## TiTa3Nb2C3 (P3m1, trigonal)
DFT (r2SCAN) results
average DOS within approximately ±0.4 eV of the Fermi level: 0.456 states/eV per atom

## ordered PbS0.6Se0.4 (C2/m, monoclinic)
DFT (r2SCAN) results
remark: doubtful
directionally averaged hole effective mass (harmonic mean): 0.143 m0

## rubidium hexaiodopalladate (Fm-3m, cubic)
BLYP results
remark: doubtful: the gap is so narrow that the bands may be crossed or inverted
calculated smallest direct gap: 0.156 eV

## BiInSe3(0 1 0) (Pnma, orthorhombic), t_film = 8.2 Å
BLYP results
electron affinity (EA): 3.96 eV

## In2TeSe (R-3m), P substituting for Se, 1 in 7
mBEEF results
remark: doubtful: it includes the strain energy of another functional's geometry
substitutional energy: 0.62 eV

## Nb8Ni (I4/mmm), (100) surface, 4.8 Å film
r²SCAN+rVV10 results
calculated bandgap: 0.00 eV

## ordered AlAs0.75Sb0.25 (I-42m, tetragonal), P_As (site 1 of 2), on 1 of 15 sublattice sites
DFT (PBEsol) results
substitutional energy: -0.18 eV

## calcite-type titanium borate (R-3c, rhombohedral)
PBEsol+DMFT results
highest long-lived on-site d-electron moment in the paramagnetic (PM) phase: 0.977 μB
maximum short-time (τ = 0) d-shell moment: 1.314 μB

## BaWN3(0 0 1) (C2/m, monoclinic), t_film = 12.4 Å
hybrid DFT (HSE06) results
electron affinity (EA): 1.66 eV

## CdHg3Se2Te2 (R3m, rhombohedral), neutral v_Cd, relative to the pure elements, supercell of 32 atoms
hybrid DFT (HSE06) results
remark: doubtful: it includes the strain energy of another functional's geometry
E_form: 3.23 eV

## Pd6Au5Ag (P2/m), (001) surface, 20.6 Å film
HSE12s results
work function: 5.32 eV

## β-silver gallium oxide, Cd_Ga, on 1 of 8 sublattice sites
PET-OMat-S+D3(BJ) (machine-learned potential) results
substitutional energy: 3.29 eV